DFT results

r2SCAN+rVV10//rev-vdW-DF2 predicts that the reaction Ru(CH3C(CH)CHC(CH2)CH3)(EtCp)* → Ru(EtCp)* + CH3C(CH)CHC(CH2)CH3* on Ru(10-15) (remark: this method puts whole depositions too far uphill) has a reaction energy (each species adsorbed separately) of -0.86 eV.
PBE0-D3(BJ) predicts that the gas-phase reaction CH3C(CH3)O → CH3CO + CH3 has a reaction enthalpy at 298 K of 347.6 kJ/mol and a reaction entropy at 298 K and 1 bar of 167 J/(mol K).
r2SCAN+rVV10 predicts that Ru/Cu(111) (single adatom, 1.5% biaxial tensile strain) has a distance to the nearest Cu atom (at its lowest site) of 2.43 Å, a height above the clean surface's outermost atom (at its lowest site) of 1.85 Å, a Bader charge (at its lowest site) of 0.09 e, a magnitude of its Hirshfeld spin moment (at its lowest site) of 2.62 μB and an energy in the hcp hollow less that in the fcc hollow of 0.012 eV.
DFT-r2SCAN predicts that wurtzite GaN doped with 50% Sc on the cation sites ((0001)-oriented film at +3% biaxial strain, single Ga24Sc24N48 special quasirandom structure) (remark: the same calculation in r2SCAN+rVV10 missed its lab check) has an optical permittivity perpendicular to c of 6.06 and an optical permittivity along c of 6.35.
rev-vdW-DF2 predicts that atomic Br adsorbed on Si-terminated ZrSi2(021) (axes c < a < b) has a shortest bond from adsorbate Br to surface Si of 2.37 Å and a shortest bond from adsorbate Br to surface Zr of 2.83 Å.
r2SCAN+rVV10 gives platinum cluster (n = 3) on a bare TaC(100) substrate (adsorbed without reacting with the surface) (remark: this method missed its lab check) an energy of the heaped or upright form less the flat-lying form of 0.52 eV.
r2SCAN+rVV10 predicts that wz-AlN:Li,Ta with 8.33% Li and 8.33% Ta as percentages of all cation sites (fully relaxed, single Al40Li4Ta4N48 SQS, single domain) (remark: not checked against measurements) has a piezoelectric constant e33 of 2.20 C/m², a piezoelectric constant e31 of -0.65 C/m², a piezoelectric constant e15 of -0.25 C/m² and a piezoelectric constant e31,f of a clamped film of -1.64 C/m².
r2SCAN+rVV10 gives a gain peak (mostly the Si-H stretch of SiH bonded to two Cl and O) in the infrared difference spectrum (after less before, reacting groups only, field normal to the surface, 20 cm-1 line width) of the step O-H* + SiHCl3 → O-SiHCl2* + HCl on a-SiO2 surface at a coverage of 4.1 OH/nm² (1.5 nm² per periodic cell) (remark: such values missed their lab check in r2SCAN+rVV10; one small patch, and a learned potential made the glass; the product may have lower forms) a harmonic wavenumber of 2324 cm-1.
transition-state theory on r2SCAN-D4//PBE0-D3(BJ) gives the gas-phase reaction Si(tBu)(NMe2)3 → SiH(NMe2)3 + Me2C=CH2 (remark: not checked against measurements) a log10 of the high-pressure rate constant in s⁻¹ (200 °C) of -24.8, a log10 of the high-pressure rate constant in s⁻¹ (300 °C) of -18.3 and a log10 of the high-pressure rate constant in s⁻¹ (400 °C) of -13.7.
DFT-r2SCAN predicts that an extra O atom in amorphous Al60Ti40 (in one cell, at the most stable site, with nearby atoms Ti 1.95, Ti 1.95, Ti 1.98, Ti 2.16, Ti 2.19 Å away) (remark: a learned potential made the glass) has a rough partial volume of O of 6.7 Å³, a change in the cell's magnetic moment on adding O of 0.74 μB and a largest displacement of a host atom (one of Ti) of 0.73 Å.
r2SCAN+rVV10 gives wurtzite BeO doped with 16.7% Zn on the cation sites (zero pressure, one Be40Zn8O48 SQS) (remark: not checked against measurements) an electromechanical coupling kt² of 0.8 %.
CCSD(T)//ωB97X-D3(BJ) gives the gas-phase dissociative ionization e⁻ + styrene → C8H7 (SMILES [CH]=Cc1ccccc1) + H⁺ + 2 e⁻ a thermochemical threshold energy at 0 K of 18.32 eV.
r2SCAN with HSE06 band edges predicts that interstitial Zn in 4H-SiC (space group P63mc) (remark: a lower state may be missing) has a zero phonon line (hole capture at charge 0) of 2.56 eV, a relaxation energy (hole capture at charge 0) of 0.99 eV and an emission width at 300 K (hole capture at charge 0) of 0.61 eV.
scalar-relativistic MP2 predicts that an isolated neutral He–Mn atom pair (lowest state found, E(AB) − E(A) − E(B)) (remark: not checked against measurements) has an interaction energy (1.2 Å apart) of 6.290 eV, an interaction energy (1.3 Å apart) of 4.497 eV, an interaction energy (1.4 Å apart) of 3.280 eV, an interaction energy (1.5 Å apart) of 2.470 eV, an interaction energy (1.6 Å apart) of 1.913 eV and an interaction energy (1.8 Å apart) of 1.219 eV.
ωB97X-D3(BJ) gives the transition state for the gas-phase protolysis reaction SiBr4 + HCl → SiBr3Cl + HBr (on the singlet surface) a magnitude of the imaginary frequency of 416 cm-1 and a total Hirshfeld charge on the first reactant's atoms of -0.17 e.
RPBE//rev-vdW-DF2 predicts that cleavage of chlorine from surface-bound Al(CH3)2Cl, with Al(CH3)2 and Cl both staying adsorbed, on RuAl(100) terminated by aluminum (remark: this method puts whole depositions too far uphill) has a reaction energy (each species adsorbed separately) of 0.38 eV.